underdense amorphous InGaZnO$_{4}$ of density 5.24 g/cm³, O atom (bonded to 1 In, 1 Ga and 1 Zn; 2.77 Å from the defect) at interstitial H (charge -1; as a hydroxyl; nearest metals Zn at 2.4 Å, In at 2.6 Å, In at 3.0 Å, Ga at 3.2 Å and Ga at 3.2 Å)
functional: DFT (r2SCAN)
remark: not checked against measurements; a learned potential made the glass; metals trap two of the electrons, and in HSE06 such forms are almost never as stable as charge +1; includes a lasting rearrangement of the glass; without the cell's charged background, about 0.2 eV higher per unit of positive charge; with the core hole its sign may differ
initial-state O 1s binding-energy shift (relative to its element's mean in the defect-free film): 0.15 eV
initial-state O 1s binding-energy shift (relative to the same atom without the defect): 0.19 eV